Simulation summary

GGA-PBEsol predicts that the band of the O-H stretch of hydrogen-bonded OH bonded to Si (the lower in wavenumber of 2 such; 7 modes per cell) on α-quartz SiO2(0001) with 9.7 geminal silanols per nm² (1.4 nm² cell) (remark: not checked against measurements) has an infrared band strength per cell for out-of-plane polarisation of 30 km/mol.
GGA-PBEsol predicts that the band of the torsion of OH bonded to Ga (the 2nd highest in wavenumber of 4 such; 2 modes per cell) on (0001) surface of GaN with three quarters of the outermost gallium atoms bonded to OH and the remainder to H2O (1.0 nm² cell) (remark: not checked against measurements; the slab has an unscreened polarization field) has an infrared band strength per cell for out-of-plane polarisation of 12 km/mol.